Calculations on Ti2ZnIn in I4/mmm with r2SCAN yield a Ti–Ti nearest-neighbor distance of 2.85 Å and a NN Zn–In separation of 2.85 Å.
With r²SCAN+U, we obtain for Mn2CrO6 (manganese chromium oxide) in P-31m an average volume per atom of 9 Å^3/atom.
With r2SCAN, we obtain for ScTiAl6 intermetallic in P4/mmm a bare intraband plasma frequency ħω_p of 5.21 eV, an energy of the lowest plasmon mode of 16.10 eV, a total solar absorptance of an opaque surface of 41 %, a luminous transmittance of a 10 nm thick film of 17 %, a hyperbolic bandwidth of 0.00 eV and a mean ε2 over 800–2500 nm (interband only, no Drude term) of 25.
Calculations on Nb12Pd3In intermetallic in Pmmm with r2SCAN yield a CIELAB lightness of 85, an a* (CIELAB colour) of 0.00, a CIELAB b* of 0.00 and a chroma in the CIE L*a*b* colour space of 0.00.
Calculations on Li2MnHf2Se6 (lithium manganese hafnium selenide) in C2/m with r²SCAN shifted to the HSE06 gap yield a refractive index at 589 nm normal to the ab plane of 2.78, a refractive index at 589 nm for light polarized at 7° to a of 3.33 and a 589 nm refractive index along an indicatrix axis inclined at 7° to b of 3.52.
With r²SCAN+rVV10, we obtain for tantalum diselenide in Pm a stiffness coefficient c46 of 3.0 GPa.
Calculations on Am in P63/mmc with r2SCAN yield a resistivity–mean free path product along the worst axis of 25.2 ×10⁻¹⁶ Ω m².
With r2SCAN, we obtain for Pb2TiO9As2 in P21/c an electron mass 2° off the c-axis of 1.3 m_e, an effective electron mass in the b direction of 8.8 m_e and a m_n* at 2° to the bc-plane normal of 12 m_e.